r2SCAN+rVV10 gives C$_{12}$H$_{8}$FN$_{3}$ (P-1) an electrons per atom (filled shells, C 2p) of 2.7, a band centre from the valence band top (filled shells, C 2p) of -5.09 eV, an electrons per atom (filled shells, H 1s) of 0.7, a band centre from the valence band top (filled shells, H 1s) of -6.20 eV, an electrons per atom (filled shells, N 2p) of 3.2 and a band centre from the valence band top (filled shells, N 2p) of -4.59 eV.
r2SCAN+U predicts that KMnPaO$_{5}$ (C2/c) has a Curie temperature of 11 K, a mean field temperature of 15 K, a Curie Weiss temperature of 15 K, a magnon bandwidth of 5.0 meV, a spin wave stiffness of 11 meV Å² and an exchange stiffness of 0.10 pJ/m.
r²SCAN gives Ba$_{2}$AgAu (P2$_{1}$/m) a field gradient Vzz (Ag) of -6.02 ×10²¹ V/m² and a field gradient's asymmetry (Ag) of 0.97.
r2SCAN shifted to the HSE06 gap gives RbAgH$_{2}$ (I-42d) an onset of direct absorption at 1 per μm of 3.80 eV, a computed onset above band gap of 0.43 eV, an onset of direct absorption at 10 per μm of 4.16 eV, a direct absorption at 589 nm of 0.00 per μm and an efficiency of an ideal solar cell 0.5 μm thick by direct absorption of 0.3 %.
r2SCAN+rVV10 gives SbPS4 (P-1) a hole mass (at 6° from a) of 1.7 m_e, a hole mass (at 7° from the normal to the ac plane) of 6.6 m_e and a hole mass (at 4° from c) of 17 m_e.
r2SCAN+rVV10 shifted to the HSE06 gap predicts that Cs$_{4}$Rb$_{2}$BiAs (P-6m2) has a refractive index at long wavelengths of 2.72, an electronic permittivity of 7.40, a refractive index at 589 nm of 1.93, a birefringence at long wavelengths of 0.105, a birefringence at 589 nm of 0.646 and an onset of direct absorption at 1 per μm of 0.75 eV.
r2SCAN+rVV10 shifted to the HSE06 gap predicts that Cs$_{4}$Pm$_{3}$TmS$_{8}$ (R-3m) has a refractive index at long wavelengths of 2.18, an electronic permittivity of 4.77, a refractive index at 589 nm of 2.29, a birefringence at long wavelengths of 0.069, a birefringence at 589 nm of 0.088 and a Abbe number of 14.
r2SCAN+rVV10 predicts that C9H16O4 (P-1) has an electron effective mass of 12.00 electron masses.
r²SCAN predicts that Mg$_{7}$Ag$_{2}$Zn$_{2}$ (Imm2) has a permittivity at 633 nm (ε1) of -28 and a permittivity at 633 nm (ε2) of 16.
r²SCAN gives Sc$_{2}$WMn$_{3}$ (C2/m) a sizes of spin moments (with spin-orbit coupling, W) of 0.44 μB.
r²SCAN gives AmSi$_{2}$O$_{2}$N$_{2}$ (P1) a mean Bader charge (Am) of 1.58 e, a mean Bader charge (Si) of 3.23 e, a mean Bader charge (O) of -1.60 e and a mean Bader charge (N) of -2.42 e.
r²SCAN gives BaZn$_{2}$AlSi (I4mm) a computed band gap of 0.00 eV.